{"compound": "(100)-oriented orthorhombic Ga4Pt17Mg3 surface", "space_group": "Pmmm, orthorhombic", "method": "DFT-r2SCAN", "surface energy [J/m²]": 1.7}
{"compound": "Sr3Ca3RhPd2", "space_group": "P-6", "system": "(10-11) surface", "method": "DFT-r2SCAN", "surface energy [J/m²]": 0.6}
{"compound": "(110)-oriented cubic Sc2Sr3Si3O12 surface", "space_group": "Ia-3d, cubic", "method": "DFT-r2SCAN", "surface energy [J/m²]": 1.6}
{"compound": "(0001)-oriented rhombohedral tin sesquioxide surface", "space_group": "R-3, rhombohedral", "method": "DFT-r2SCAN", "surface energy [J/m²]": 0.0}
{"compound": "(11-20)-oriented hexagonal Al6Ga2Co surface", "space_group": "P-62m, hexagonal", "system": "spin polarization neglected", "method": "DFT-r2SCAN", "surface energy [J/m²]": 1.2}
{"compound": "(101)-oriented triclinic BiAg2IClF3 surface", "space_group": "P-1, triclinic", "method": "DFT-r2SCAN", "remark": "perhaps lowered by a distortion", "surface energy [J/m²]": 0.1}
{"compound": "(310)-oriented orthorhombic Al2CaON2 surface", "space_group": "Cmc2_1, orthorhombic", "method": "DFT-r2SCAN", "surface energy [J/m²]": 1.6}
{"compound": "(111)-oriented RuNbSb half-Heusler surface", "method": "DFT-r2SCAN", "remark": "may be polar", "surface energy [J/m²]": 2.0}
{"compound": "(01-12)-oriented rhombohedral Cu3MnP2 surface", "space_group": "R-3m, rhombohedral", "method": "DFT-r2SCAN", "surface energy [J/m²]": 0.6}
{"compound": "(11-1)-oriented triclinic Be5Cd23Tl2S30 surface", "space_group": "P1, triclinic", "method": "DFT-r2SCAN", "surface energy [J/m²]": 0.4}
{"compound": "Ca4GeTeSeS3", "space_group": "P4/nmm", "system": "(001) surface", "method": "r2SCAN+rVV10", "surface energy [J/m²]": 0.3}
{"compound": "(110)-oriented orthorhombic Fe3MnN4 surface", "space_group": "Pmc2_1, orthorhombic", "method": "DFT-r2SCAN", "surface energy [J/m²]": 1.5}
{"compound": "(121)-oriented orthorhombic Nb2TiB4 surface", "space_group": "Immm, orthorhombic", "method": "DFT-r2SCAN", "surface energy [J/m²]": 3.1}
{"compound": "(110)-oriented betaII-lithium orthovanadate surface", "method": "DFT-PBEsol", "surface energy [J/m²]": 0.5}
{"compound": "(110)-oriented tetragonal Ga7InMg4Te16 surface", "space_group": "P-4, tetragonal", "method": "DFT-r2SCAN", "surface energy [J/m²]": 0.4}
{"compound": "α-PbO2-type GeO2", "space_group": "Pbcn", "system": "(011) surface", "method": "DFT-r2SCAN", "surface energy [J/m²]": 1.4}
{"compound": "CsCuHfTe3", "space_group": "Cmcm", "system": "(011) surface", "method": "DFT-r2SCAN", "surface energy [J/m²]": 0.3}
{"compound": "(11-21)-oriented hexagonal Sr10O25As6 surface", "space_group": "P-6, hexagonal", "method": "DFT-r2SCAN", "surface energy [J/m²]": 0.8}
{"compound": "(110)-oriented monoclinic Ga2Ta6Ge9As surface", "space_group": "C2, monoclinic", "method": "DFT-r2SCAN", "surface energy [J/m²]": 1.6}
{"compound": "(10-10)-oriented hexagonal InLa3N2 surface", "space_group": "P6_3/mmc, hexagonal", "method": "DFT-r2SCAN", "surface energy [J/m²]": 0.7}
{"compound": "(010)-oriented monoclinic Zr2Hf5N2 surface", "space_group": "C2/m, monoclinic", "method": "DFT-r2SCAN", "surface energy [J/m²]": 1.7}
{"compound": "(11-1)-oriented monoclinic Al3GaOs2 surface", "space_group": "C2, monoclinic", "method": "r2SCAN+rVV10", "remark": "may be polar", "surface energy [J/m²]": 2.5}
{"compound": "Na2MgCl4", "space_group": "Imma", "system": "(010) surface", "method": "r2SCAN+rVV10", "surface energy [J/m²]": 0.3}
{"compound": "(100)-oriented cubic Al2Hf surface", "space_group": "Fd-3m, cubic", "method": "DFT-r2SCAN", "surface energy [J/m²]": 1.9}